DFT results

HSE06 predicts that a gallium-for-mercury substitution (site 1 of 2) in orthorhombic ordered Cd0.625Hg0.375Te (space group Fmm2, no. 42) (substituted fraction x = 1/6) (remark: doubtful) has a total spin magnetic moment of the cell of 0.250 μB and a maximum spin magnetic moment on a single atom of 0.061 μB.

r2SCAN predicts that a bismuth-for-tellurium substitution (site 1 of 2) in monoclinic CsRbAg2ZrTe4 (space group P2, no. 3) (substituted fraction x = 1/16) has a total spin magnetic moment of the cell of 1 μB and a maximum spin magnetic moment on a single atom of 0.311 μB.

HSE06+D3(BJ) predicts that a bismuth-for-vanadium substitution (next to 6 Se) in trigonal Hf3V2Se9Te (space group P3m1, no. 156) (substituted fraction x = 1/6) has a total spin magnetic moment of the cell of 5.034 μB and a maximum spin magnetic moment on a single atom of 1.801 μB.

MVS predicts that Cl substituting for O (6-fold site) in Na4NpO5 (space group I4/m) (1 in 15) has a total spin magnetic moment of the cell of 4 μB and a maximum spin magnetic moment on a single atom of 1.731 μB.

PBEsol gives Ti substituting for V in K3VO8 (space group I-42m) (1 in 4) a total spin magnetic moment of the cell of 1 μB and a maximum spin magnetic moment on a single atom of 0.103 μB.

HISS gives a nickel-for-palladium substitution (10-fold site) in hexagonal CaPd12 (space group P6/mmm, no. 191) (substituted fraction x = 1/36) (remark: doubtful) a total spin magnetic moment of the cell of 12.51 μB.

r2SCAN predicts that a neutral nitrogen vacancy defect (next to 2 Al and 4 Sc) in tetragonal ordered Sc0.8Al0.2N (space group I4/m, no. 87) (30 atoms per supercell) (remark: doubtful) has a total spin magnetic moment of the cell of 0.320 μB and a maximum spin magnetic moment on a single atom of 0.021 μB.

r2SCAN gives Zn substituting for Fe in Fr3FeF6 (space group Fm-3m) (1 in 4) (remark: doubtful: the moment doesn't fit the electron count, so bands are partly filled on this k-mesh) a total spin magnetic moment of the cell of 14.63 μB and a maximum spin magnetic moment on a single atom of 4.010 μB.

LDA+U predicts that a tungsten-for-scandium substitution in 2H-ScCuO2 (space group P63/mmc, no. 194) (12.5% W-doped) has a total spin magnetic moment of the cell of 3 μB and a maximum spin magnetic moment on a single atom of 1.792 μB.

r2SCAN+D4 gives a neutral nitrogen vacancy defect (site 2 of 8) in monoclinic GaAl4B3N8 (space group Cm, no. 8) (32 atoms per supercell) a total spin magnetic moment of the cell of 1 μB and a maximum spin magnetic moment on a single atom of 0.145 μB.

r2SCAN+D3(BJ) gives a tantalum-for-calcium substitution in cubic CaSiO3 perovskite (substituted fraction x = 1/8) a total spin magnetic moment of the cell of 2.926 μB and a maximum spin magnetic moment on a single atom of 1.959 μB.

r2SCAN-L predicts that a nickel-for-aluminum substitution in α-AgAlO2 (25% Ni-doped) has a total spin magnetic moment of the cell of 1 μB and a maximum spin magnetic moment on a single atom of 0.896 μB.

PBEsol gives a zinc-for-gallium substitution (site 2 of 4) in trigonal ordered Ga0.5Al0.5As0.625Sb0.375 (space group P3m1, no. 156) (substituted fraction x = 1/12) (remark: doubtful) a total spin magnetic moment of the cell of 0.207 μB and a maximum spin magnetic moment on a single atom of 0.016 μB.

r2SCAN predicts that a nitrogen-for-oxygen substitution in orthorhombic Na3POS3 (space group Cmc21, no. 36) (substituted fraction x = 1/4) has a total spin magnetic moment of the cell of 1 μB and a maximum spin magnetic moment on a single atom of 0.486 μB.

vdW-DF-C09 gives Ir substituting for Ti in karrooite (MgTi2O5) (space group Cmcm) (1 in 12) a total spin magnetic moment of the cell of 1 μB and a maximum spin magnetic moment on a single atom of 0.582 μB.

vdW-DF-C09 gives a rhodium-for-tantalum substitution in rhombohedral double perovskite Ba2BiTaO6 (substituted fraction x = 1/4) a total spin magnetic moment of the cell of 1.997 μB and a maximum spin magnetic moment on a single atom of 1.000 μB.

AM05 gives a lanthanum-for-calcium substitution (6-fold site) in rhombohedral Ca4PdO6 (space group R-3c, no. 167) (substituted fraction x = 1/16) a total spin magnetic moment of the cell of 1 μB and a maximum spin magnetic moment on a single atom of 0.210 μB.

PBEsol predicts that an antimony-for-phosphorus substitution in trigonal U2PN2 (space group P-3m1, no. 164) (substituted fraction x = 1/6) (remark: doubtful) has a total spin magnetic moment of the cell of 10.67 μB.

PBEsol+SOC gives a zinc-for-tantalum substitution in cubic KTaO3 (substituted fraction x = 1/8) a total spin magnetic moment of the cell of 2.996 μB, a maximum spin magnetic moment on a single atom of 0.249 μB and a maximum on-site orbital magnetic moment (absolute value) of 0.011 μB.

TASK predicts that neutral antisite chlorine on the copper sublattice in bandylite (H4CuBO4Cl) (44 atoms per supercell) (remark: doubtful) has a total spin magnetic moment of the cell of 4 μB.

BLYP predicts that a neutral N vacancy (next to 3 Mg and 3 Mo) in MgZnMo2N4 (space group P-3m1) (32-atom cell) (remark: doubtful) has a total spin magnetic moment of the cell of 0.441 μB and a maximum spin magnetic moment on a single atom of 0.135 μB.

BEEF-vdW predicts that a nitrogen-for-oxygen substitution (site 1 of 3) in monoclinic Rb2NaMnO4 (space group P21/m, no. 11) (substituted fraction x = 1/16) has a total spin magnetic moment of the cell of 6.999 μB and a maximum spin magnetic moment on a single atom of 1.578 μB.

HSE06 gives B substituting for O (site 1 of 2) in BaNi4O8 (space group R-3m) (1 in 16) a total spin magnetic moment of the cell of 9 μB and a maximum spin magnetic moment on a single atom of 1.650 μB.

BLYP gives a neutral nitrogen vacancy defect (site 4 of 4) in rhombohedral InAl2N3 (space group R3, no. 146) (24 atoms per supercell) (remark: doubtful) a total spin magnetic moment of the cell of 0.119 μB and a maximum spin magnetic moment on a single atom of 0.009 μB.